Calculated properties

HSE06 run on WZnN2 [R3m, #160] finished: least vertical distance from the electrons' band to the next, near its edge, in HSE06, up to 5 eV = 2.27 eV
HSE06 run on GeTe2 [I-42d, #122] finished: least vertical distance from the electrons' band to the next, near its edge, in HSE06, up to 5 eV = 0.00 eV